1. isolated Ag adatom at the B-type step (triangular microfacet) on Pd(111): transition-state theory on RPBE with PBEsol's prefactor (remark: the same calculation in r2SCAN+rVV10 missed its lab check on barriers; the slab's magnetism may be an artefact) jump rate per path over the step edge to the lower terrace at 25 °C 330000 s⁻¹, jump rate per path over the step edge to the lower terrace at 100 °C 7.3e+06 s⁻¹, jump rate per path over the step edge to the lower terrace at 250 °C 2.4e+08 s⁻¹, jump rate per path over the step edge to the lower terrace at 400 °C 1.7e+09 s⁻¹
2. 5L MoS2 (AbA/BaB/AbA/BaB/AbA stacking), stacking written from the bottom layer up, anion sites capitalized: optB86b-vdW (remark: not checked against measurements; this method probably binds layers somewhat too strongly) interlayer binding energy per interface 25.34 meV Å⁻²
3. gas-phase ligand exchange Ru(CH3)Cp(CO)2 + GeH4 → RuHCp(CO)2 + GeH3CH3: PW6B95-D3(BJ)//ωB97X-D3(BJ) (remark: not checked against measurements; part of the path wasn't followed, so the barrier may be higher; a far lower saddle may exist) relative enthalpy ΔH of the singlet TS in step 1 of 2 at 298 K (separated reactants as zero) 186.3 kJ mol⁻¹
4. reaction Ru(dmbd)(CO)3* → Ru(dmbd)(CO)2* + CO* on Ru(10-15) precovered with 11.8 H per nm², 1.69 nm² cell, dmbd: 2,3-dimethylbutadiene: r2SCAN+rVV10//rev-vdW-DF2 (remark: the same calculation in rev-vdW-DF2 missed its lab check on clean surfaces' barriers; the clean surface was searched harder than the layer; it binds differently on the clean surface) ETS(covered) − ETS(clean), both relative to the gas phase 2.39 eV
5. intermediate in the aqueous oxidation of the Ge-Si bond of Ge(OH)3-SiH3 (a cluster model of SiGe) by peracetic acid, 3 further explicit waters, etchant at 1 mol/L, multistep oxidation; at this point: with the bond broken and nothing in its place: B3LYP-D4/C-PCM distance between the central Ge and the leaving Si 4.433 angstrom
6. amorphous In-Zn oxide (In:Zn = 1:5), Zn atom (bonded to 4 O; 3.47 Å from the defect) at an O vacancy (charge 0; the missing O was bonded to 1 In and 3 Zn; nearest metals Zn at 1.7 Å, Zn at 1.7 Å, Zn at 1.7 Å, In at 2.5 Å and In at 3.4 Å): DFT-r2SCAN (remark: not checked against measurements; a learned potential made the glass; with the core hole its sign may differ) initial-state Zn 1s binding energy relative to the average for zinc in the defect-free film 0.26 eV, Zn 1s BE shift (initial state only, same atom, defective minus pristine) 0.05 eV
7. Ni(iPr-amd)2 adsorbed on Al/Ni-terminated NiAl(110) precovered with 21.9 Ni per nm², 1.64 nm² cell, iPr-amd: N,N'-diisopropylacetamidinate: r2SCAN+rVV10//rev-vdW-DF2 (remark: the same calculation in rev-vdW-DF2 missed its lab check on clean surfaces; may include the slab's own magnetism; it binds differently on the clean surface) adsorption energy penalty vs. the clean surface (positive = weaker binding) -2.83 eV
8. gas-phase ligand exchange CuI + Al(N(CH3)2)3 → Cu(N(CH3)2) + Al(N(CH3)2)2I: collision-limit rate theory on r2SCAN-D4//ωB97X-D3(BJ) (remark: not checked against measurements; no saddle was found, and the real rate may be far lower; the pair may be trapped as a complex) upper-bound log₁₀[k∞(100 °C)/(cm³ molec⁻¹ s⁻¹)] -22.1, upper-bound log₁₀[k∞(200 °C)/(cm³ molec⁻¹ s⁻¹)] -19.0, upper-bound log₁₀[k∞(300 °C)/(cm³ molec⁻¹ s⁻¹)] -17.0, upper-bound log₁₀[k∞(400 °C)/(cm³ molec⁻¹ s⁻¹)] -15.6
9. anatase-based superlattice with TiO2 and SnO2 layers parallel to the (001) plane, alternating 2 and 1 cation planes, zero stress: r2SCAN+rVV10 (remark: not checked against measurements) energy relative to 0.667 anatase TiO2 + 0.333 rutile SnO2 184.5 meV per formula unit
10. Ba-doped m-Hf0.5Zr0.5O2 (P21/c), 3.12 cat% Ba, with 1.56% compensating O vacancies, epitaxially strained to the (001) plane of the polar phase at +2% biaxial strain, in its own lowest-energy orientation, single Zr16Hf15BaO63 SQS: HSE06 on r2SCAN+rVV10 geometries (remark: not checked against measurements) highest occupied level relative to that of the polar Pca2_1 film, aligned at the anions 0.04 eV, conduction-band offset relative to the polar Pca21 film (anion-aligned) 0.21 eV
11. HfSiO4 [I41/amd], Ge on Hf's site, charge +1, spin 1/2, about C1 symmetry, nucleus: Hf with 8 O at 2.06 to 2.37 Å, 2.16 Å from the atom with the most spin: DD-PBE0 on HSE06 geometries (remark: the isotropic part lacks core polarization) Hf-177 isotropic HFCC -16.7 MHz, ¹⁷⁷Hf dipolar HFC A_dip (A∥ = A_iso + 2A_dip) 0.54 MHz
12. ordered Hf0.5Zr0.5O2 [No. 7], Si(Hf)-O(i) pair, polar orthorhombic polymorph, (001) planes occupied alternately by hafnium and zirconium, defect with net charge -1, electron spin 1/2 and symmetry close to C1: PBEsol on HSE06 geometries (remark: this charge is never the stable one) total spin population on the Hf atoms 0.01 electrons, total spin population on the O atoms 1.01 electrons, total spin population on the Si atoms 0.00 electrons, total spin population on the Zr atoms -0.02 electrons
13. Si3N4 on polar-face GaN, N atom (bonded to 1 H at 1.04 Å, 1 N at 1.52 Å and 2 Si at 1.93 to 1.96 Å; 1.5 Å from the defect's centre; 2.2 Å into the amorphous Si3N4 from the interface at the Ga face (0001) of GaN) at an N dangling bond (backed by two Si and one Ga) (charge +1; 1.4 Å into the amorphous Si3N4 from the interface at the Ga face (0001) of GaN) in a stack: r2SCAN ΔSCF on HSE06 geometries (remark: atoms' shifts narrowly missed their lab check; one small model of the interface; includes this model's interface dipole) N 1s BE shift (reference: mean line position inside defect-free GaN) 3.73 eV
14. bimolecular gas-phase addition step BCl3 + CrO2Cl2 → CrO(BCl2O)Cl3: ωB97X-D3(BJ) S(TS) − ΣS(isolated starting reactants) at 298 K and 1 bar for step 2 of 2 on the singlet path -172.1 J/(mol K), ΔZPE‡ relative to separated reactants (singlet path, step 2 of 2) 2.4 kJ mol⁻¹
15. single Li atom on unsupported 1H-phase MoSe2 monolayer with one substitutional O at an upper-face Se site, saddle-point geometry for through-sheet diffusion: r2SCAN+rVV10 nearest-neighbor Li–O distance 2.20 angstrom
16. hafnium(III) nitride (HfN) [No. 225], C(i) diffusion, in its stable configuration C displaces N and occupies its site, at the highest-energy transition state for 3D diffusion, C coordinated by 4 N and 4 Hf: DFT-r2SCAN ħω of C (softer of two modes perpendicular to the path, fixed host) 97 meV, higher C vibrational frequency ħω normal to the jump path in a rigid host lattice 98 meV
17. m-hafnium(IV) oxide, Ca(Hf)-S(O) pair, charge -1, spin 1/2, on the O site with 3 Hf at a mean 2.08 Å, about C1 symmetry, nucleus: O with 3 Hf at 2.05 to 2.25 Å and 1 S at 2.35 Å, 2.35 Å from the atom with the most spin: DFT-HSE06 (remark: this charge is never the stable one) smallest-magnitude principal value of the ¹⁷O hyperfine tensor -11.0 MHz, ¹⁷O principal hyperfine coupling constant (middle by magnitude) -11.8 MHz, largest-magnitude principal value of the ¹⁷O hyperfine tensor -147 MHz, core-polarization contribution to the ¹⁷O isotropic hyperfine coupling constant 38.7 MHz
18. reaction TaCp(CO)4(g) + 2 SiH3N(CH3)2(g) → TaSi2(s) + 2 CH3NCH2(g) + 5/2 C2H4(g) + 4 CO(g) + 3/2 H2(g): CCSD(T) with measured sublimation enthalpies and rev-vdW-DF2's formation energy of the solid reaction enthalpy ΔH at T = 298 K 3.08 eV
19. a bilayer of H-WSTe (Te-W-S from the bottom) on H-WSTe (S-W-Te from the bottom) in AbA BaB stacking, sites lettered from the bottom, anions in capitals: rev-vdW-DF2 (remark: not checked against measurements) interlayer shear mode of rigid layers 18.7 1/cm, interlayer breathing mode of rigid layers 26.2 1/cm
20. Hf2Si2O5N2 in the amorphous state, reaction Si-O + NH3 → Si-NH2 + H-O of one molecule with one Si-O bond, one representative 1.59 Å Si–O bond in a 129° Si–O–Hf linkage, with 4 O ligands on the attacked Si and 1 Si and 1 Hf on the leaving O: transition-state theory on r2SCAN+rVV10 (remark: not checked against measurements; a learned potential made the glass; other bonds change too; may be several orders of magnitude too high; the search is unsure in glasses with a metal; the highest of 2 saddles; a higher saddle may lie on the way; no tunnelling or back reaction) reaction rate per bond at 25 °C in equilibrium with a gas reservoir at 1 bar (log10 of the value in s⁻¹) -47.5
21. alpha-aluminum(III) oxide [No. 167], Co(i), charge +1, spin 1, about S6 symmetry, nucleus: Al with 6 O at 1.83 to 2.03 Å, 2.81 Å from the atom with the most spin, mean of 6 alike: DD-PBE0 on HSE06 geometries (remark: the isotropic part lacks core polarization) isotropic component of the aluminum-27 hyperfine interaction -0.69 MHz, axial part b of the aluminum-27 hyperfine interaction (A∥ = A_iso + 2b) 0.86 MHz
22. aluminium nitride (AlN), B(Al)-V(N) pair, charge 0, spin 1/2, about Cs symmetry, nucleus: Al with 4 N at 1.88 to 1.91 Å, 2.87 Å from the atom with the most spin, mean of 2 alike, the higher in isotropic coupling's size of 2 such: DD-PBE0 on HSE06 geometries ²⁷Al CQ 1.75 MHz, atomic spin population (Voronoi partitioning) 0.017 electrons
23. Cd-doped wurtzite ZnO with Cd on 8.33% of cation sites, film orientation (0001), biaxial strain 0%, one Zn44Cd4O48 SQS, switching path: uniform, via layered hexagonal: r2SCAN+rVV10 (remark: not checked against measurements) polarization switching barrier 245.5 meV per formula unit, energy difference between the reversed and initial states at fixed dopant positions 0.0 meV per formula unit, Ps along c (ΔP/2) 83.3 μC/cm2
24. initially bare Si(100), with buckled dimers (p(2×2)), after adding 10.2 Cl per nm², one impact of a neutral 15 eV Ar atom, incident along the normal, on a line that passes 1.55 Å from Cl 0.7 Å below the top and 1.81 Å from Cl 1.9 Å below the top, slab at 0 K: r2SCAN molecular dynamics (remark: the total energy wasn't well conserved; one trajectory, not a mean) residual kinetic energy of the retained atoms when the run ends at 643 fs 3.19 eV, ΔPE at the last time step (643 fs) 4.37 eV, energy lost to the surrounding solid (modeled as damping) by the end of the simulation at 643 fs 6.27 eV
25. layered hexagonal (held flat) ZnO with Co on 16.7% of the cation sites, stress-free, one quasi-random Zn40Co8O48 cell: DFT (LDA) (remark: not checked against measurements; a structure has almost no gap, so the k-mesh may be too coarse) energy difference from the wurtzite phase, E − E_wurtzite 121.0 meV per formula unit
26. Al3YN4 [No. 8], Li(Al), ordered-alloy cell, site 2a, N coordination number 4, mean distance to these N atoms 1.95 Å, with elemental reference states as the atomic chemical potentials: rev-vdW-DF2 with HSE06 band edges (remark: not checked against measurements) ΔHf (EF = E_VBM + Eg/2) 3.43 eV, lowest-formation-energy charge state at midgap -2 e
27. β-Si3N4(0001) with respective NH2 and NH surface densities of 6.0 and 6.0 nm⁻², reaction N-H* + N-Zr(NMe2)3* → (N)2Zr(NMe2)2* + HNMe2 (later ligand exchange; following N-H* + Zr(NMe2)4 → N-Zr(NMe2)3* + HNMe2; the grafted Zr is bonded to one NH and one NH2 of the surface), computational cell spanning 1.50 nm^2: RPBE//r2SCAN+rVV10 (remark: not checked against measurements) reaction energy to the separated products, at the best site found -0.47 eV
28. polar Pca2₁ phase of Hf0.5Zr0.5O2 with 6.25 cat.% Ca and compensating vacancies on 3.12% of O sites, epitaxially strained to the (111) plane of the polar phase at -2% biaxial strain, in its own lowest-energy orientation, single Hf15Zr15Ca2O62 SQS: r2SCAN+rVV10 average Bader charge of Ca 1.58 e, average Bader charge of Hf 2.72 e, average Bader charge of Zr 2.68 e, average Bader charge of O -1.36 e
29. alpha-quartz GeO2 [P3121], Ag on Ge's site: DFT-r2SCAN shortest Ag–O separation, defect charge +3 1.93 angstrom, off-centre displacement of the Ag atom at charge +3 1.90 angstrom, shortest Ag–O separation, defect charge +2 2.00 angstrom, off-centre displacement of the Ag atom at charge +2 1.82 angstrom, shortest Ag–O separation, defect charge 0 1.93 angstrom, off-centre displacement of the Ag atom at charge 0 0.55 angstrom
30. second transition state in the aqueous cleavage of the Ge-Ge bond of GeH3-GeH3 (a cluster model of germanium) by OH⁻ with N(CH3)4⁺, 3 further explicit waters, etchant at 1 mol/L, its parts already together, direct path with no adduct; at this point: H transfer: B3LYP-D4/C-PCM (remark: a structure keeps a stray imaginary mode) interatomic distance r(Ge-Ge) for the bond to the departing group 4.177 angstrom, imaginary frequency (absolute value) 1343 1/cm
31. Ti at the coincidence interface of Rh(111) with Ti(0001), 1 solute per 1.00 nm², 16:13 surface unit cell match, twist angle 13.9°, Ti strain 1.6% and 1.6%: DFT-r2SCAN (remark: this method missed its lab check; an idealized interface, with no sites tried inside the Ti; the conductor would break within itself first) ΔW_sep per solute atom (Rice-Wang), solute on the Rh fracture surface, negative for embrittlement -0.50 eV, change in ideal work of separation per area, solute remaining on the Rh surface -0.08 J/m^2
32. amorphous Ga-Zn mixed oxide with a molar Ga-to-Zn ratio of 1:2, O atom (bonded to 2 Ga and 1 Zn; 3.41 Å from the defect) at an O vacancy (charge +2; the missing O was bonded to 1 Ga and 2 Zn; nearest metals Zn at 1.9 Å, Ga at 2.2 Å, Zn at 2.6 Å, Ga at 3.2 Å and Ga at 3.9 Å): DFT-r2SCAN (remark: such values missed their lab check; a learned potential made the glass; includes a lasting rearrangement of the glass) oxygen-17 quadrupolar coupling C_Q 4.85 MHz, η (EFG) 0.29